First-principles data

Cu₂SrO₂ (I4₁/amd, #141), [001] axis strained uniaxially by -1% by DFT-r2SCAN => lowest zone-center optical phonon frequency (negative if imaginary) 56.58 cm^-1, mean electronic dielectric constant ε_∞ 5.571, mean long-wavelength refractive index 2.360, birefringence Δn (n_e − n_o) -0.060
BAl₂P₃ (Immm, #71) by DFT-r2SCAN => electronic density of states near the Fermi level (within about 0.2 eV) 0.348 states/eV per atom
B7N4P3 (I-4m2) by DFT-PBEsol => volume 8 A^3/atom
HgCd₅STe₅ (P3m1, #156) by DFT-PBEsol (remark: doubtful) => isotropic average of the lattice thermal conductivity tensor at room temperature 1.739 W/mK, lattice contribution to the thermal conductivity normal to the c axis at room temperature 1.910 W/mK, average lattice thermal conductivity of the isotopically pure crystal at room temperature 1.752 W/mK